First-principles data

[r2SCAN meta-GGA] Sc3ZnAl7Ge in Pmmm, (113) surface: work function = 4.3 eV
[HSE06 hybrid DFT] Cd2GaAsS2 in Cmc21: theoretical band gap = 1.6 eV
[r2SCAN meta-GGA] GaBa2LiP2H2 in P-4m2, (1 0 2) surface (remark: may be polar): surface energy = 0.6 J/m²
[r2SCAN meta-GGA] Sr2K3P in P-3m1 (remark: the magnetic order is undecided): net magnetic moment = 0.1 μB per atom